First-principles data

ZnTa4In5 (space group P4/mmm, tetragonal) (on the lattice of ZnZr4In5) was studied in DFT-HSE06, where its electronic DOS in a window of about ±0.2 eV centered on the Fermi energy equals 0.601 states/eV per atom. ZrTe3Se (space group Ama2, orthorhombic) was studied in optB88-vdW, where its electronic DOS in a window of about ±0.2 eV centered on the Fermi energy equals 0.254 states/eV per atom. Within rev-vdW-DF2, Ti2VSe6 (space group C2/m, monoclinic) (on the lattice of Mo2VSe6) (remark: doubtful: a missing or small moment may come from starting with too little spin, or none) is found to have an electronic DOS in a window of about ±0.2 eV centered on the Fermi energy of 0.614 states/eV per atom. Mo5Pt3Ni2 (space group Cm, monoclinic) (at 10 GPa) was studied in DFT-r2SCAN, where its electronic DOS in a window of about ±0.2 eV centered on the Fermi energy equals 0.782 states/eV per atom. Zr2Co2Cu (space group C2/c, monoclinic) was studied in r²SCAN+rVV10, where its electronic DOS in a window of about ±0.2 eV centered on the Fermi energy equals 0.923 states/eV per atom. Ir7Al3 (space group C2/m, monoclinic) (+1% biaxial strain in the (010) plane) was studied in DFT-PBEsol, where its electronic DOS in a window of about ±0.2 eV centered on the Fermi energy equals 0.577 states/eV per atom, its strain energy equals 3.524 meV/atom and its avg. in-plane stress (+ = tension) equals 3.814 GPa. KRuBi2O6 (space group R3) (-3.6% biaxial strain in the (0001) plane) was studied in DFT (LDA), where its electronic DOS in a window of about ±0.2 eV centered on the Fermi energy equals 0.535 states/eV per atom, its spin polarisation near the Fermi level equals -19.04 % and its max. atomic spin moment m_s equals 0.350 Bohr magnetons. Within DFT-r2SCAN, CaSc2Pt3 (space group P4/mmm, tetragonal) (+1.5% uniaxial strain along [001]) is found to have an electronic DOS in a window of about ±0.2 eV centered on the Fermi energy of 0.515 states/eV per atom, a strain energy of 1.159 meV/atom and a uniaxial stress (tension positive) of 1.374 GPa.